Computed values

Within dielectric-dependent PBE0, amorphous Ta0.6Ti0.4O2.3 in contact with 1L-MoTe2 (remark: a learned potential made the glass; this method failed its lab check) is found to have a theoretical Eg of the dielectric of 5.302 eV.

amorphous Al0.9Hf0.1O1.55 on monolayer MoTe2 was studied in dielectric-dependent PBE0 (remark: a learned potential made the glass; this method failed its lab check), where its theoretical Eg of the dielectric equals 7.107 eV.

amorphous Ga0.9Sr0.1O1.45 in contact with 4H-SiC was studied in dielectric-dependent PBE0 (remark: a learned potential made the glass), where its theoretical Eg of the dielectric equals 4.886 eV.

Within dielectric-dependent PBE0, amorphous Hf0.9Nd0.1O1.95 in contact with GaN (remark: a learned potential made the glass; 4f levels left out) is found to have a theoretical Eg of the dielectric of 6.124 eV.

amorphous Ga0.9Zr0.1O1.55 in contact with 1L-WS2 was studied in dielectric-dependent PBE0 (remark: a learned potential made the glass; this method failed its lab check), where its theoretical Eg of the dielectric equals 4.924 eV.

Within dielectric-dependent PBE0, amorphous Al0.8Ga0.2O1.5 on 4H-SiC (remark: a learned potential made the glass) is found to have a theoretical Eg of the dielectric of 6.601 eV.

Within dielectric-dependent PBE0, amorphous Zr0.6Lu0.4O1.54N0.17 on 4H-SiC (remark: a learned potential made the glass) is found to have a theoretical Eg of the dielectric of 4.957 eV.

Within dielectric-dependent PBE0, amorphous Mg2Nd2O5 in contact with GaAs (remark: a learned potential made the glass; this method failed its lab check; 4f levels left out) is found to have a theoretical Eg of the dielectric of 5.235 eV.